DFT results

compound; case; theory; remark; N 1s binding energy shift with respect to the pristine bulk [eV]
AlN; P replacing Al, charge +2, atom: N with 1 P at 1.69 Å and 3 Al at 2.01 Å, 1.7 Å from the defect; HSE06 ΔSCF on r2SCAN geometries; such values missed their lab check; 2.49